compound, space group, theory, VB1–VB2 splitting [eV]
Pr2GaSbO7, Imma, DFT-r2SCAN, 0.17
Cd3GeCl8, R-3m, r²SCAN+rVV10, 1.10
CsBi(SO4)2, R-3, DFT-r2SCAN, 0.32
Li5AgCl6, C2/m, DFT-r2SCAN, 0.16